DFT results

ωB97X-D3(BJ) gives gaseous S2Cl2⁻ (doublet, anion of: disulfur dichloride) a lowest Hirshfeld spin population on one S atom of 0.19 and a highest Hirshfeld spin population on one S atom of 0.54.